We ran PBE on Hf3TiC2N2 (P4mm) and found that its E$_{form}$ is -1.33 eV per atom. We ran PBE on body-centered cubic Au and found that its density of states within about 0.4 eV of the Fermi energy is 0.285 states/eV per atom. We ran r2SCAN on a substitutional Al impurity at the Si site (next to 4 Ni) in CoNiSi$_{4}$ (R-3m) (12.5% Al doping) and found that its density of states within about 0.4 eV of the Fermi energy is 0.251 states/eV per atom. We ran PBE on the (100) face of Li$_{4}$AgCl$_{5}$ (I4/mmm) (3.7 Å thin film) and found that its electron affinity χ is 3.07 eV. We ran PBE on the (001) face of Ti$_{2}$NbN$_{3}$ (Immm) (9.2 Å thin film) and found that its E$_{surf}$ is 2.38 J m⁻². We ran PBEsol on the (10-10) face of YSc$_{2}$N$_{3}$ (P-3m1) (5.6 Å thin film) and found that its avg. NN distance r$_{NN}$ is 2.018 Å, its film thickness (nucleus to nucleus) is 4.146 Å and its minimum nearest-neighbour distance is 1.973 Å. We ran r2SCAN on ScAlNb$_{2}$O$_{8}$ (C222) and found that its mixing energy relative to AlNbO$_{4}$ and ScNbO$_{4}$ in the I-4m2 structure is 15.53 meV atom⁻¹. We ran revPBE on a two-dimensional (2D) nanosheet of TiSSe (P3m1) (number of layers: 2) (remark: doubtful) and found that its work function φ is 5.45 eV. When a two-dimensional (2D) nanosheet of ordered In$_{0.5}$Ga$_{0.5}$S$_{0.5}$Se$_{0.5}$ (R3m) (number of layers: 2) is calculated with r2SCAN+D4 (remark: doubtful), the electron affinity χ is 4.44 eV. When a two-dimensional (2D) nanosheet of Sn$_{2}$GeSe$_{6}$ (R-3) (number of layers: 3) is calculated with PBE+D3(BJ), the IP is 5.79 eV. We ran r2SCAN on ullmannite-type PdSbSe and found that its calculated bandgap energy is 0.00 eV. When PdSbSe (phase not stated) is measured, the band gap is 0 eV (a metal, no gap). We ran SevenNet-0 (machine-learned potential) on a substitutional Cd impurity at the Cu site (site 1 of 2) in Cu$_{3}$PTe$_{4}$ (I-42m) (1/12 substitution) (remark: doubtful: it relaxed to a cell whose proportions differ from the given one's by over 8%) and found that its substitutional energy is -0.43 eV. We ran PBE on the (100) face of Li$_{3}$AgCl$_{3}$Br (I4mm) (7.8 Å thin film) and found that its IP is 5.95 eV. When the (110) face of HfZrCN (P4/mmm) (4.6 Å thin film) is calculated with PET-OMAD-S (machine-learned potential), the E$_{surf}$ is 1.60 J m⁻². We ran PBE+D3(BJ) on WSeTe (P-3m1) and found that its V/N is 22.0 Å³ per atom. When tetragonal MgF$_{2}$ is calculated with PBE (remark: doubtful: it includes the strain energy of another functional's geometry), the E$_{form}$ is -3.52 eV per atom. Experiment gives it a formation enthalpy of -263.5 kcal/mol (single crystal, 298 K).